DFT results

With ωB97M-V with measured sublimation enthalpies, we obtain for MoBr4(g) + 2 H2(g) → Mo(s) + 4 HBr(g) (remark: this method missed its lab check) an enthalpy change of the reaction at 298 K of -0.33 eV.
With CCSD(T) with measured sublimation enthalpies, we obtain for the reaction IrH(PF3)4(g) + 23/2 H2(g) → Ir(s) + 4 PH3(g) + 12 HF(g) an enthalpy change of the reaction at 298 K of 7.87 eV.
Calculations on the reaction Ru(CH2CHCH2)2(cod)(g) + 28 N2O(g) → Ru(s) + 14 CO2(g) + 11 H2(g) + 28 N2(g) (cod: 1,5-cyclooctadiene) with ωB97M(2) with measured sublimation enthalpies (remark: the same calculation in ωB97M-V missed its lab check) yield an enthalpy change of the reaction at 298 K of -82.59 eV.
With ωB97M-V with measured sublimation enthalpies, we obtain for the reaction Rh(CH2CHCHCH2)Cp(g) + 18 N2O(g) → Rh(s) + 9 CO2(g) + 11/2 H2(g) + 18 N2(g) (remark: this method missed its lab check) an enthalpy change of the reaction at 298 K of -55.46 eV.